DFT results

Crystal & Case & Functional & Remark & Result \\
\hline
uncharged 180° domain wall in a CuInP2S6-type monolayer of CuInP2S6 & started between two rows of mobile ions, two walls per 2 cells & r2SCAN+rVV10 & not checked against measurements; the wall may be at a saddle, and functionals differ widely & wall energy (negative if stripes are preferred) -6.15 meV/Å; peak polar displacement between the walls as a share of the uniform layer's 1.01 \\
uncharged 180° domain wall in a CuInP2S6-type monolayer of CuInP2Se6 & started between two rows of mobile ions, two walls per 4 cells & PBEsol & not checked against measurements; the wall may be at a saddle, and functionals differ widely & wall energy (negative if stripes are preferred) -11.65 meV/Å; wall width (from the steepest gradient between rows) 7.0 Å; peak polar displacement between the walls as a share of the uniform layer's 1.06 \\
uncharged 180° domain wall in an NbOI2-type monolayer of NbOCl2 & at +2% strain along the metal-oxygen chain axis with the other axis held, started within a pair of chains, two walls per 2 cells & PBEsol & not checked against measurements; the wall may be at a saddle, and functionals differ widely & wall energy (negative if stripes are preferred) 1.48 meV/Å; peak polar displacement between the walls as a share of the uniform layer's 0.98 \\
uncharged 180° domain wall in an SnS-type monolayer of SnS & at -2% strain along the armchair axis with the other axis held, started on a row with an upper metal, two walls per 6 cells & r2SCAN+rVV10 & not checked against measurements; the wall may be at a saddle, and functionals differ widely & wall energy (negative if stripes are preferred) 44.43 meV/Å; peak polar displacement between the walls as a share of the uniform layer's 0.92 \\
uncharged 180° domain wall in an NbOI2-type monolayer of NbOBr2 & started between two pairs of chains, two walls per 4 cells & PBEsol & not checked against measurements; the wall may be at a saddle, and functionals differ widely & wall energy (negative if stripes are preferred) 0.18 meV/Å; wall width (from the steepest gradient between rows) 4.0 Å; peak polar displacement between the walls as a share of the uniform layer's 1 \\
uncharged 180° domain wall in an SnS-type monolayer of GeS & started between two rows, two walls per 6 cells & PBEsol & not checked against measurements; the wall may be at a saddle, and functionals differ widely & wall energy (negative if stripes are preferred) 60.84 meV/Å; peak polar displacement between the walls as a share of the uniform layer's 0.87 \\
uncharged 180° domain wall in an NbOI2-type monolayer of NbOI2 & at +4% strain along the metal-oxygen chain axis with the other axis held, started between two pairs of chains, two walls per 4 cells & r2SCAN+rVV10 & not checked against measurements; the wall may be at a saddle, and functionals differ widely & wall energy (negative if stripes are preferred) 0.83 meV/Å; wall width (from the steepest gradient between rows) 4.4 Å; peak polar displacement between the walls as a share of the uniform layer's 1 \\